Computed values

initial complex of YCl₃ with SiH(CH₃)₃ on the gas-phase ligand-exchange pathway to YHCl₂ + SiCl(CH₃)₃, singlet
functional: ωB97X-D3(BJ)
Y-Cl bond length (bond that breaks during the reaction): 2.46 angstrom
Mayer bond index of the Y-Cl bond that the reaction cleaves: 0.98
Si-H bond length (bond that breaks during the reaction): 1.51 angstrom
Mayer bond index of the Si-H bond that the reaction cleaves: 0.79
Y–H distance (bond formed in the reaction): 2.33 angstrom
Y–H Mayer BO (bond made in the reaction): 0.16

single Ar atom inserted into amorphous WSi₂, in one cell, at the highest saddle of the easiest endless path, with nearby atoms W 2.53, Si 2.72, Si 2.76, W 2.78 Å away, without zero-point energy
functional: DFT (r2SCAN)
remark: not checked against measurements; for H in metallic glasses such barriers are mostly above the measured ones; a learned potential made the glass
apparent activation energy of Ar permeation per atom, gas-phase reference: 8.34 eV